Crystal & Symmetry & System & Functional & Result \\
\hline
SnGeS2 & P21/m & - & r2SCAN+rVV10 & bulk modulus 25 GPa \\
Sr2RuC18H18Br6 & P-1 & - & r2SCAN+rVV10 & density 3.02 g/cm³; energy above competing phases 99 meV/atom; cohesive energy 4.83 eV/atom \\
ZnAl2SnAs4 & I-42m & - & PBEsol, with HSE06's band energies & momentum relaxation time of electrons 180 fs; electron mobility from full matrix elements, along the best axis 1900 cm²/(V s); size of the Seebeck coefficient with 10¹⁸ electrons per cm³, by that model 320 μV/K; electrons' density-of-states mass on HSE06's bands 0.30 mₑ; electron mobility in the basal plane, where the crystal is tetragonal, trigonal or hexagonal 1900 cm²/(V s); weighted electron mobility, the mobility times the density-of-states mass to the power 3/2 270 cm²/(V s) \\
Cs2NaLiHfO4 & P-1 & temperature: 300 & Boltzmann equation in r2SCAN & mean lattice thermal conductivity in r2SCAN at 300 K 0.78 W/(m K); lattice thermal conductivity in its worst direction at 300 K by the Boltzmann equation in r2SCAN 0.67 W/(m K); ratio of the best direction's lattice thermal conductivity to the worst's at 300 K by the Boltzmann equation in r2SCAN 1.37; mean width of the phonons, as a share of their frequency, at 300 K by the Boltzmann equation in r2SCAN 5.60 %; share of the lattice thermal conductivity that is tunnelling between modes at 300 K by the Boltzmann equation in r2SCAN 36.00 % \\